First-principles data

r²SCAN gives WMo2Pt (space group Ama2, #40) a crystal density of 15.25 g/cm^3, an average nearest-neighbour interatomic distance of 2.565 Å, an a-axis lattice constant of 4.971 Å, a lattice constant b of 7.072 Å, a c of 7.073 Å and an average distance from the W site to its 14 nearest neighbors of 2.900 Å.
PBEsol predicts that CaBiS2Cl (space group C2/m, #12) has an electron effective mass of 0.36 m0.
PBEsol gives Lu2SbTe (space group P4/mmm, #123) a crystal density of 9.313 g/cm^3, an average nearest-neighbour interatomic distance of 2.984 Å, an a-axis lattice constant of 4.231 Å, a c of 5.969 Å and an average distance from the Lu site to its 6 nearest neighbors of 2.989 Å.
r²SCAN gives TiMoN (space group P4/nmm) (remark: without LO-TO splitting) a highest Γ-point phonon frequency of 619 1/cm.
r²SCAN gives MgCdSSe (space group P3m1, #156) ((0001) biaxial strain, ε = +2%) a V/N of 26.3 Å3/atom.
r²SCAN+rVV10 gives MnPdO4 (space group P-1, #2) an a-axis lattice constant of 2.935 Å, a lattice constant b of 5.119 Å, a c of 5.220 Å, a crystal density of 5.764 g/cm^3 and an average nearest-neighbour interatomic distance of 1.920 Å.
MACE-MPA-0 (machine-learned potential) gives Mo2Ru4IrAl (space group R-3m, #166) a formation energy from the elements of -0.12 eV/atom.
PBEsol predicts that W3Pd (space group Pm-3n, #223) has a softest optical mode frequency at q = 0 (negative if unstable) of 98.62 1/cm.